r2SCAN+rVV10 gives an unsupported (001) nanosheet comprising 6 cationic layers of m-HfO2 (P21/c) (dopants in the second cation layer: 1 Zr for Hf in a bare 2×1 cell of 53 Å²) (remark: not checked against measurements) an effective coordination number averaged over Zr sites of 6.2, a mean Zr–ligand bond length of 2.123 angstrom, an average atoms-in-molecules (AIM) charge on zirconium of 2.67 e and an average change in host bond vectors far from the dopant sites of 0.00 angstrom.